CHo5Si3 (#193) | r2SCAN, from the optical spectrum | plasma frequency of the Drude term: 2.03 eV
Cd2Sc (#180) | r2SCAN, from the optical spectrum | plasma frequency of the Drude term: 3.42 eV